DFT results

Mg4CdHgS6 in P1 by HSE → enthalpy of formation -1.19 eV atom⁻¹